Computed values

Compound & Space group & Case & Functional & Electron affinity χ [eV] \\
\hline
Rb2UO4 & I4/mmm & (001) surface, ending in Rb over O, from the bulk band edges & r²SCAN & 1.56 \\
Ag3YP2S8 & C2/c, #15 & (100) slab, outermost layer S, subsurface Ag, S and S, from the bulk band edges & r²SCAN & 3.76 \\
KSi2P3 & C2/c, #15 & (110) slab, outermost layer 2 P, subsurface 2 Si, from the bulk band edges & HSE & 3.43 \\
Al2IrRhFe2Ti2 & P-4m2, #115 & (101) slab, outermost layer 2 Fe, subsurface 2 Al, from the bulk band edges & r²SCAN & 3.62 \\
ordered CuIn0.5Ga0.5Se2 & I-4, #82 & (102) slab, outermost layer Se, subsurface Cu2InGaSe2, from the bulk band edges & r²SCAN & 4.75 \\
magnesium bismuthate & P42/mnm, #136 & (100) slab, outermost layer 3 O, subsurface Bi2Mg, from the bulk band edges & HSE & 7.99 \\
SrSn2O3 & Pcca & (010) surface, ending in 2 Sn over 3 O, from the bulk band edges & HSE & 3.04 \\
MgV2O10P2 & P21/c, #14 & (011) slab, outermost layer O, subsurface half a layer of Mg and VO, from the bulk band edges & r2SCAN+U & 4.95 \\
arsenopyrite-type RuSbS & - & (100) slab, outermost layer Sb, subsurface Ru, from the bulk band edges & r²SCAN & 3.90 \\
C7H9BrCuN & C2/c, #15 & (100) slab, outermost layer Cu, subsurface H, from the bulk band edges & HSE & 2.50 \\
ordered AgGaSe1.5S0.5 & C2, #5 & (110) slab, outermost layer Ag, subsurface Se, from the bulk band edges & HSE & 4.29 \\
Mg2Ag2SeO6 & C2/m, #12 & (010) slab, outermost layer AgMg, subsurface 2 O, from the bulk band edges & r²SCAN & 3.01 \\
CoC8O4F4·4H2O & P-1, #2 & (1-10) slab, outermost layer half a layer of O, subsurface H, from the bulk band edges & r2SCAN+U+rVV10 & 2.96 \\
Sc2ZnSe4 & Fd-3m, #227 & (111) slab, outermost layer half a layer of Sc, subsurface Zn, from the bulk band edges & HSE & 3.90 \\
SnBaGeO5 & C2/c, #15 & (100) slab, outermost layer O, subsurface O and BaSnGeO, from the bulk band edges & HSE & 3.41 \\
GaCdSbSe & R3m, #160 & (01-18) slab, outermost layer Se, subsurface CdGaSb, from the bulk band edges & r2SCAN+rVV10 & 4.51 \\
GaCuSeS & Cc, #9 & (11-1) slab, outermost layer Se, subsurface Ga, Se and Ga, from the bulk band edges & HSE & 3.95 \\
InSb2S4F & C2/m & (001) surface, ending in S over In, from the bulk band edges & HSE & 4.30 \\
pyrite-type OsS2 & Pa-3 & (100) surface, ending in S over Os, from the bulk band edges & HSE & 4.76 \\
tetragonal PbTiO3 & P4mm & (100) surface, ending in TiO2 over PbO, from the bulk band edges & r²SCAN & 3.32 \\
LaAgOS & P4/nmm & (101) surface, ending in La over AgO, from the bulk band edges & HSE & 1.60 \\
scandium(III) telluride & Immm, #71 & (011) slab, outermost layer Te, subsurface Sc, Te and Sc, from the bulk band edges & r2SCAN+rVV10 & 4.80 \\
vanadium fluorophosphate & C2/c, #15 & (111) slab, outermost layer O (out of OF), subsurface PO, from the bulk band edges & r2SCAN+U & 6.16 \\
Ba2YInTe5 & Cmc21 & (100) surface, ending in half a plane of Ba2YInTe5 over Ba2YInTe5, from the bulk band edges & HSE & 3.56 \\
thallium(I) carbonate & C2/m, #12 & (201) slab, outermost layer Tl, subsurface O, from the bulk band edges & r2SCAN+rVV10 & 2.57 \\
sinhalite (AlMgBO4) & - & (110) slab, outermost layer BO, subsurface 2 O and O, from the bulk band edges & r²SCAN & 0.92 \\
orthorhombic perovskite yttrium indium oxide & - & (121) slab, outermost layer O, subsurface 2 O, from the bulk band edges & HSE & 3.09 \\
C6H12N2NiO6 & P21, #4 & (001) slab, outermost layer H, subsurface OH2 (out of CONH3), C (out of CH), COH, H (out of CH), CNH (out of CONH3) and O, from the bulk band edges & HSE & 1.44 \\
CaCuP2O7 & P21/c & (001) surface, ending in half a plane of O over P, O, O, half a plane of O and Cu, from the bulk band edges & HSE & 7.05 \\
ordered Mg0.75Zn0.25O & P4/mmm, #123 & (111) slab, outermost layer ZnO, subsurface MgO, from the bulk band edges & HSE & 1.18 \\
olivine-type magnesium thioaluminate & - & (100) slab, outermost layer Mg, subsurface 2 S, from the bulk band edges & r²SCAN & 3.42 \\
Nb2Te3O11 & P21212, #18 & (010) slab, outermost layer O, subsurface Te, from the bulk band edges & HSE & 4.34 \\